Q: What does PET-OMat-S (machine-learned potential) give for IrCo2GeSi2 (Amm2)?
A: The formation energy from the elements is -0.23 eV per atom.

Task: estimate the r²SCAN result for Sr$_{4}$Mg$_{4}$SnPb$_{3}$ (Pm).
Answer: formation energy from the elements -0.62 eV per atom

Task: estimate the vdW-DF3-opt1 result for Au$_{4}$AgCuAl$_{2}$ (R$\bar{3}$m) (remark: doubtful: it includes the strain energy of another functional's geometry).
Answer: formation energy from the elements -0.24 eV per atom

Q: What does HSE06 give for TiPdNi$_{2}$Ge$_{2}$ (P4mm)?
A: The formation energy from the elements is -0.54 eV per atom.

Task: estimate the MACE-MPA-0 (machine-learned potential) result for Hf$_{2}$Zr$_{4}$RuSn$_{2}$ (Amm2) (remark: doubtful: it relaxed to a cell whose proportions differ from the given one's by over 8%).
Answer: formation energy from the elements -0.44 eV per atom

Q: What does HSE06 give for Cs$_{3}$FeO$_{4}$ (I4/mmm)?
A: The formation energy from the elements is -1.17 eV per atom.

Task: estimate the HSE06 result for CuAgCdSiSe2Te2 (Aem2).
Answer: formation energy from the elements -0.38 eV per atom

Task: estimate the WC result for zirconium monotelluride (P6$_{3}$mc) (remark: doubtful: it includes the strain energy of another functional's geometry).
Answer: formation energy from the elements -0.36 eV per atom

Task: estimate the r²SCAN result for RhPdIn$_{2}$ (Fm$\bar{3}$m).
Answer: formation energy from the elements -0.52 eV per atom

Task: estimate the PET-OMat-S (machine-learned potential) result for Ir$_{2}$In$_{5}$ (C2/c).
Answer: formation energy from the elements -0.15 eV per atom

Task: estimate the PET-OMat-S (machine-learned potential) result for Cu$_{2}$CrGeSe$_{4}$ (I$\bar{4}$2m).
Answer: formation energy from the elements -0.22 eV per atom

Task: estimate the OFR2 result for Ti$_{8}$Fe$_{6}$IrPt (I4/mmm) (remark: doubtful: it includes the strain energy of another functional's geometry).
Answer: formation energy from the elements -0.51 eV per atom

Task: estimate the GGA-PBEsol result for La$_{2}$GaAl$_{2}$Pb (P$\bar{6}$m2).
Answer: formation energy from the elements -0.50 eV per atom

Q: What does HSE06 give for HgAlBSnO6 (R3) (remark: doubtful: it includes the strain energy of another functional's geometry)?
A: The formation energy from the elements is -1.79 eV per atom.

Task: estimate the GGA-PBEsol result for Rh6PdCu (C2/m) (C2/m order with 83% unlike pairs).
Answer: formation energy from the elements 0.06 eV per atom

Q: What does SOGGA11 give for YGeTeO$_{6}$ (P312)?
A: The formation energy from the elements is -1.57 eV per atom.

Q: What does RPA@r2SCAN give for CrMo3C2N2 (P3m1)?
A: The formation energy from the elements is -0.25 eV per atom.

Task: estimate the r²SCAN result for CrCd3 (Pm-3m) (remark: not the ground state).
Answer: formation energy from the elements 0.12 eV per atom

Task: estimate the RPA@r2SCAN result for TiNbSb (P4/nmm).
Answer: formation energy from the elements -0.39 eV per atom

Q: What does GGA-PBEsol give for Zr$_{2}$InN (R3m)?
A: The formation energy from the elements is -1.22 eV per atom.

Task: estimate the SevenNet-0+D3(BJ) (machine-learned potential) result for AgCdCO$_{3}$H (P$\bar{6}$m2).
Answer: formation energy from the elements -0.69 eV per atom

Task: estimate the GGA-PBEsol result for Ag$_{2}$HgGeTe$_{4}$ (Pmn2$_{1}$).
Answer: formation energy from the elements -0.06 eV per atom

Q: What does r²SCAN give for Cr3Ir7 (C2/m)?
A: The formation energy from the elements is -0.21 eV per atom.

Q: What does SG4 give for La$_{8}$As$_{2}$Sb$_{2}$SeS$_{3}$ (C2/m) (remark: doubtful: it includes the strain energy of another functional's geometry)?
A: The formation energy from the elements is -1.74 eV per atom.